First-principles data

[DFT-LDA] tetragonal Ti-Cu-Al compound TiCuAl2 (P4/mmm, tetragonal): density of states within about 0.2 eV of the Fermi energy = 0.537 states/eV per atom, average Fermi velocity = 4.152 10⁵ m/s
[DFT (PBEsol)] As2S2Te (I4/mmm), on the lattice of Sb2S2Te: density of states within about 0.2 eV of the Fermi energy = 0.415 states/eV per atom
[r2SCAN-L] monoclinic Pt2S3Se3W (Cm, monoclinic): density of states within about 0.2 eV of the Fermi energy = 0.419 states/eV per atom
[DFT (PBEsol)] MnCo3Pd2Ni2 (P-4m2): density of states within about 0.2 eV of the Fermi energy = 0.959 states/eV per atom, spin polarization ratio near the Fermi energy = -53.74 %, maximum local spin moment = 3.427 μB, magnetocrystalline anisotropy K per atom (K > 0 for an easy axis) = 0.020 meV per atom, magnetocrystalline anisotropy energy density (positive for an easy axis) = 0.270 MJ/m³, orbital magnetic moment of the most magnetic element = 0.009 μB